DFT results

HSE06+D3 predicts that tetragonal CuI₂In [I4̄2d, #122] has a V/N of 31 Å³/atom. r2SCAN+U+rVV10 predicts that triclinic Fe₅Na₄O₁₀ [P1̄, #2] has a V/N of 11 Å³/atom. r2SCAN+rVV10 predicts that rhombohedral Ge₃Ir₂Te₃ [R3̄, #148] has a formation energy of -0.4 eV atom⁻¹. r²SCAN predicts that LiMgAl2 [I4/mmm] has an elastic shear modulus of 36 GPa and a Young's modulus E of 88 GPa.